Computed values

Mo4Ni3 in P6/mmm | r2SCAN | electronic DOS in a window of about ±0.4 eV centered on the Fermi energy: 1.102 states/eV per atom
Sn$_3$Ge$_2$Si$_7$ in P3m1, trigonal, point defect $\mathrm{Pb_{Sn}}$ (site 3 of 3), site fraction 1/9 | HISS | calculated widest band gap in the vicinity of the Fermi level: 0.888 eV | calculated energy of the lowest unoccupied state relative to the highest occupied state: 0.888 eV
ordered Sn$_{0.25}$Ge$_{0.75}$ in P$\bar{1}$, triclinic, point defect $\mathrm{Pb_{Sn}}$ (next to 2 Ge and 2 Sn), site fraction 1/8 | HSE06 (remark: doubtful: it includes the strain energy of another functional's geometry) | substitution energy: 0.56 eV
Hf$_9$BiSi$_5$ in Amm2, orthorhombic, intermediate defect pair | r2SCAN | electronic DOS in a window of about ±0.4 eV centered on the Fermi energy: 0.554 states/eV per atom | defect–defect interaction energy (negative if attractive): -0.311 eV
Ta$_2$Nb$_4$CN$_5$ in C2/m, monoclinic | PET-OMAD-S (machine-learned potential) | G$_H$: 174.6 GPa | Young's modulus (Voigt–Reuss–Hill average): 439.4 GPa | isotropic Poisson ratio (VRH): 0.258 | longitudinal acoustic velocity (polycrystalline average): 7.061 km s⁻¹ | polycrystalline shear wave velocity: 4.032 km s⁻¹ | Debye temperature from elastic constants: 609.1 K
Hf$_2$GaN (10$\bar{1}$0) surface in P6$_3$/mmc, hexagonal, 5.5 Å slab | PBEsol | workfunction: 4.19 eV
BiSbOS2 in Cmc21 | r2SCAN | cell volume per atom: 22.3 Å³/atom
LaAu$_2$AgAl$_2$ in P$\bar{3}$m1, trigonal, point defect $\mathrm{V_{Ag}}$[0], supercell size: 24 atoms | HSE06 | electronic DOS in a window of about ±0.4 eV centered on the Fermi energy: 0.430 states/eV per atom